Calculated properties

At the r²SCAN level, Hf2Zn2In (space group P4/mbm) shows a density of states at the Fermi level of 0.46 per eV per atom.
According to r2SCAN+U, YCo4Au3O12 (space group Im-3) has a bulk modulus of 238 GPa.
At the r²SCAN level, MgZr5Sn3 (space group P63/mcm) shows a ΔEf of -0.51 eV atom⁻¹.
At the r2SCAN+U level, beta-quartz-type ferric orthophosphate shows a magnitude of the O quadrupole coupling constant of 6.44 MHz and a frequency of the uppermost O NQR line of 1.93 MHz.
At the r²SCAN level, YMgPtZn (space group F-43m) shows an ε2^inter(3 eV) of 9.2 and an ε2^inter(5 eV) of 5.3.
According to r²SCAN, CaPdAgAu (space group I-4m2) has a calculated band gap in the presence of spin-orbit coupling of 0.00 eV.
According to r²SCAN, Ti6NbAl3 (space group P21/m) has a ΔEf of -0.28 eV atom⁻¹.
At the r²SCAN level, ScMnNiGe2 (space group I-4m2) shows a mean Bader charge on scandium atoms of 1.59 e, a mean Bader charge on manganese atoms of 0.54 e, a mean Bader charge on nickel atoms of -0.35 e and a mean Bader charge on germanium atoms of -0.89 e.
At the r²SCAN level, Fe4Ni5Pt (space group C2/m) shows a net magnetization of 1.59 μ_B/atom.
According to HSE06, BiN2F3 (space group P21/m) has a calculated band gap Eg of 6.31 eV.
At the r²SCAN level, YZrZn (space group Cmcm) shows an ε2^inter(0.5 eV) of 49, an ε2^inter(0.75 eV) of 37, an ε2^inter(1 eV) of 33, an ε2^inter(1.25 eV) of 29, an ε2^inter(1.5 eV) of 23 and an ε2^inter(2 eV) of 19.
At the r2SCAN+rVV10 level, Cs2BiGaBr6 (space group I4/m) shows an in-plane (ab) hole effective mass of 0.10 m0 and a hole effective mass along c of 0.090 m0.
According to r²SCAN, Ac2AuO2 (space group I4/mmm) has a closest Ac–O contact distance of 2.47 Å and a closest Au–Ac contact distance of 3.61 Å.
At the r2SCAN+rVV10 level, ordered SnTe0.8Se0.2 (space group I4/mmm) shows an occupied Te 5p band center relative to the Fermi level of -3.32 eV, a Se 4p orbital occupancy per atom of 4.5 and an occupied Se 4p band center relative to the Fermi level of -3.42 eV.
At the r2SCAN+U level, Ba2CeFe2O6 (space group R-3m) shows an E(VB) − E(VB−1) in the spin channel of the valence-band maximum of 0.04 eV.
According to r²SCAN, Ti4AlGe6Si (space group I-4m2) has an ε′(633 nm) of 11 and an imaginary permittivity ε″ at 633 nm of 26.
According to HSE06, SrCu2GeS4 (space group I-42m) has a calculated band gap Eg of 1.97 eV. In experiments on SrCu2GeS4 (trigonal), the band gap is 2.8 eV.
According to r2SCAN shifted to the HSE06 gap, GdTm(PO4)2 (space group I-4m2) has a no(589 nm) of 1.68 and a refractive index at 589 nm for light polarized along c of 1.75.
According to r2SCAN+U, manganese(III) arsenate (MnAsO4) (space group Cmmm) has a magnitude of the As quadrupole coupling constant of 29.0 MHz and a frequency of the uppermost As NQR line of 14.6 MHz.
At the r2SCAN+U level, BaLa3Mn4O12 (space group Im-3m) shows a ⟨V_Bader⟩(Ba) of 20.1 Å^3, a ⟨V_Bader⟩(La) of 17.6 Å^3, a ⟨V_Bader⟩(Mn) of 7.0 Å^3 and a ⟨V_Bader⟩(O) of 11.5 Å^3.
According to r2SCAN with spin–orbit coupling, NH4Mg(HSO4)(SO4)·2H2O (space group P-1) has a spin splitting of the valence band of 0.00 meV, a linear-in-k valence-band spin-splitting parameter of 0.00 eV Å, a conduction-band spin splitting of 0.00 meV and a spin-splitting coefficient α for conduction electrons of 0.00 eV Å.
According to r2SCAN+rVV10, NaMn2Te4 (space group R-3m) has a m(Mn) of 3.95 μB.
According to r²SCAN, CuZnGa (space group F-43m) has a perceptual lightness L* of 87, a color coordinate a* of 6, a b* (CIELAB color) of 8 and a CIELAB chroma C* of 10.
According to r2SCAN shifted to the HSE06 gap, Na3InCr2S6 (space group C2/m) has a n(0) of 2.48, a clamped-ion dielectric permittivity ε(∞) of 6.16, a refractive index at 589 nm of 2.69, a birefringence in the long-wavelength limit of 0.221, a 589 nm birefringence of 0.305 and a νd of 7.9.
According to r²SCAN, Ca2Ni3Zn (space group P63/mmc) has an elastic stiffness constant C11 of 136 GPa, an elastic stiffness constant C12 of 59.3 GPa, an elastic stiffness constant C13 of 59.1 GPa, an elastic stiffness constant C33 of 147 GPa and an elastic stiffness constant C44 of 26.3 GPa.
At the r2SCAN+rVV10 level, Cd(H2PO3)2·H2O (space group P-1) shows a m*_DOS,h of 6.3 m0, an effective density of states in the valence band at 300 K of 4e+20 per cm³ and a VB1–VB2 splitting of 0.02 eV.
According to r2SCAN+rVV10, Ba2GeAsP (space group P21/m) has a Ba 5d partial density of states at the Fermi level per eV per Ba atom of 0.23, a Ge 4s partial density of states at the Fermi level per eV per Ge atom of 0.077, a Ge 4p partial density of states at the Fermi level per eV per Ge atom of 0.37, an As 4s partial density of states at the Fermi level per eV per As atom of 0.002, an As 4p partial density of states at the Fermi level per eV per As atom of 0.19 and a P 3p partial density of states at the Fermi level per eV per P atom of 0.32.
According to r²SCAN, Ca3LaRh (space group C2/m) has a bulk modulus of 25 GPa.
At the r2SCAN+U level, Cs2ZnFe3F12 (space group C2/m) shows an average volume per atom of 15.9 Å³/atom.
According to r²SCAN, Ta2Zn3Al (space group P63/mmc) has a mean Bader charge on tantalum atoms of 0.50 e, a mean Bader charge on zinc atoms of -0.65 e and a mean Bader charge on aluminum atoms of 0.96 e.
According to r²SCAN, Th2RuPt3Si4 (space group P-4m2) has an abs. cross section per particle volume (small sphere in water, 400–700 nm) of 12 μm²/μm³ and an abs. cross section per particle volume (small sphere in water, 700–1350 nm) of 4.8 μm²/μm³.
At the r²SCAN level, lanthanum phosphinate (La(H2PO2)3) (space group P-1) shows an elastic stiffness constant C44 of 10.1 GPa, an elastic stiffness constant C55 of 11.6 GPa, an elastic stiffness constant C66 of 14.6 GPa, an elastic stiffness constant C14 of 2.0 GPa, an elastic stiffness constant C15 of -2.3 GPa and an elastic stiffness constant C16 of 0.4 GPa.